formula & symmetry & method & formation energy [eV/atom] \\
\hline
Ru2AsS & Pmm2 & DFT (LDA) & -0.10 \\
TiZr2O6 & C222 & SevenNet-l3i5 (machine-learned potential) & -3.07 \\